WPtTe4 (Cm)
functional: rev-vdW-DF2
E_form: -0.08 eV atom⁻¹